Calculated properties

[DD-PBE0 on HSE06 geometries] diamond-cubic Ge, Zn interstitial defect (Zn_i), at the measured lattice, charge +1, spin 1/2, about Td symmetry, nucleus: Ge with 4 Ge at 2.44 to 2.45 Å, 5.02 Å from the atom with the most spin, mean of 4 alike (remark: probably depends on the cell's size; the isotropic part lacks core polarization): isotropic ⁷³Ge hyperfine coupling a = -31.4 MHz, axial ⁷³Ge hyperfine coupling b (A∥ = a + 2b) = -2.56 MHz
[HSE06] argutite (GeO2), vanadium on the Ge site, charge -1, spin 1, about D2h symmetry, nucleus: Ge with 6 O at 1.84 to 1.92 Å, 3.44 Å from the atom with the most spin, mean of 4 alike (remark: the isotropic part lacks core polarization): isotropic ⁷³Ge hyperfine coupling a = -3.57 MHz, axial ⁷³Ge hyperfine coupling b (A∥ = a + 2b) = -0.16 MHz
[PBEsol on HSE06 geometries] zincblende SiGe in F-43m, Co interstitial defect (Co_i), an ordered alloy, charge 0, spin 3/2, about Td symmetry, nucleus: Ge with 4 Si at 2.40 to 2.41 Å, 4.86 Å from the atom with the most spin, mean of 4 alike (remark: not a gapped ground state in this method; the isotropic part lacks core polarization): isotropic ⁷³Ge hyperfine coupling a = -7.99 MHz, axial ⁷³Ge hyperfine coupling b (A∥ = a + 2b) = -0.12 MHz